Computed values

Compound & Space group & System & Functional & Remark & Result \\
\hline
Ca2Nb2O7 & Fd-3m & Ba substituting for Nb, 1 in 8 & DFT (r2SCAN) & - & net spin moment of the cell 3 μB; largest spin moment on one atom 0.528 μB \\
Rh₂PtS₄ & I4₁/amd & neutral interstitial xenon (Xeᵢ), 28-atom cell, from the pure elements & AM05 & doubtful: it includes the strain energy of another functional's geometry & formation energy 6.55 eV \\
Ca2IrSn8 & P4/mmm & Y substituting for Ca, 1 in 8 & DFT (PBEsol) & - & density of states within about 0.4 eV of the Fermi level 0.388 states/eV per atom \\
W2Mo & Cmcm & (001) surface, 8.9 Å film & EAM (force field) & - & surface energy 2.43 J/m² \\
Ni₃TiSi₈ & R3̄m & - & MACE-MPA-0 (machine-learned potential) & - & elastic constant C44 63.06 GPa; Poisson's ratio (Hill average) 0.328 \\
ordered HgSn₀.₅Si₀.₅As₂ & I4̄ & (100) facet, 6.0 Å film & hybrid DFT (HSE06) & - & calculated band gap 1.54 eV \\
Sc4HfRu & P4/mmm & (110) surface, 9.0 Å film & r²SCAN+SOC & doubtful: it includes the strain energy of another functional's geometry & surface energy 1.48 J/m² \\
AlCa₂O₄ & I4/mmm & neutral calcium self-interstitial (Caᵢ), 35-atom cell & DFT (PBEsol) & - & density of states within about 0.4 eV of the Fermi level 0.615 states/eV per atom \\
SnZn₃Pb₄Se₄Te₄ & C2/m & - & hybrid DFT (HSE06) & - & calculated band gap 0.00 eV \\
Bi3Te2S & P-3m1 & Cl substituting for Te (6-fold site), 1 in 12 & HSE06+D3(BJ) & - & calculated gap between filled and empty levels 0.000 eV \\
PdPt₃Se₈ & - & neutral palladium monovacancy (V_Pd) in a sheet, 48-atom cell & hybrid DFT (HSE06) & - & calculated widest gap near the Fermi level 0.770 eV; calculated gap between filled and empty levels 0.770 eV \\
InZnRhIr & P4̄3m & - & DFT (LDA) & doubtful: it includes the strain energy of another functional's geometry & formation energy -0.27 eV per atom \\
HfLa₄As₅ & I4 & (100) facet, 18.8 Å film & HISS & - & work function 3.18 eV \\
HgTl₂Se₂ & P2₁/c & neutral selenium monovacancy (V_Se), 30-atom cell & GAM & - & calculated widest gap near the Fermi level 0.941 eV; calculated gap between filled and empty levels 0.941 eV \\
TaNi5 & C2/m & (100) surface, 7.6 Å film & DFT (PBEsol) & - & density of states within about 0.2 eV of the Fermi level 1.212 states/eV per atom \\
NbTiGe & P6̄2m & (101̄0) facet, 5.9 Å film & r²SCAN+SOC & - & calculated band gap 0.00 eV \\
Pd₂Pt₄V & C2/m & - & rMS-RPBEl & - & calculated band gap 0.00 eV \\
Zn₂MgN₂ & P3̄m1 & (101̄1) facet, 7.7 Å film & optPBE-vdW & doubtful: it includes the strain energy of another functional's geometry & surface energy 1.07 J/m² \\
ordered Hf₀.₄Zr₀.₄Ti₀.₂N & I4mm & (110) facet, 6.7 Å film & DFT (r2SCAN) & - & surface energy 1.53 J/m² \\
Y₃CTe & Cmcm & (100) facet, 7.6 Å film & hybrid DFT (HSE06) & doubtful: it includes the strain energy of another functional's geometry & surface energy 1.17 J/m² \\
Nb₃Hf₂C₅ & C2/m & zirconium substitutional on niobium (Zr_Nb) (site 2 of 2), 1 in 9 & DFT (PBEsol) & - & substitution energy -0.61 eV \\
Sb₂SeTe₂ & P1̄ & chlorine substitutional on selenium (Cl_Se) (6-fold site), 1 in 6 & rev-vdW-DF2 & - & substitution energy -0.32 eV \\
Ti₃Se₅ & P1̄ & neutral selenium monovacancy (V_Se) (site 4 of 5), 32-atom cell & DFT (r2SCAN) & - & density of states within about 0.4 eV of the Fermi level 0.710 states/eV per atom \\
sodium tetrabromogallate & Pnma & tellurium substitutional on bromine (Te_Br) (site 1 of 3), 1 in 16 & DFT (LDA) & - & net spin moment of the cell 1 μB; largest spin moment on one atom 0.371 μB \\
Sr2Mg6Sn3 & P-62m & (10-10) surface, 22.4 Å film & DFT (r2SCAN) & - & work function 3.37 eV \\
AcFBrI & - & sulfur substitutional on fluorine (S_F) in a sheet, 1 in 9 & hybrid DFT (HSE06) & doubtful: it includes the strain energy of another functional's geometry & substitution energy 5.80 eV \\
CdPb₂Se₃ & P3̄m1 & (101̄0) facet, 3.6 Å film & DFT (r2SCAN) & - & electron affinity 3.77 eV \\
ZnFeTi₄ & P4/mmm & (110) facet, 8.3 Å film & DFT (PBEsol) & - & mean distance to the nearest neighbour 2.550 Å; distance between the film's outermost nuclei 6.145 Å; shortest distance between two atoms 2.389 Å \\
HfAs & Cmcm & - & r²SCAN+SOC & - & volume 19.3 Å³ per atom \\
Al₄Co₃ & R3m & - & HISS & - & density of states within about 0.2 eV of the Fermi level 0.255 states/eV per atom; spin polarisation near the Fermi level -9.54 %; largest spin moment on one atom 1.865 μB \\
Pb5Se2Te3 & I4/mmm & (100) surface, 6.7 Å film & mBEEF & doubtful: it includes the strain energy of another functional's geometry & surface energy 0.42 J/m² \\
GaAuSe₂ & Pna2₁ & (010) facet, 4.3 Å film & DFT (r2SCAN) & - & surface energy -0.01 J/m² \\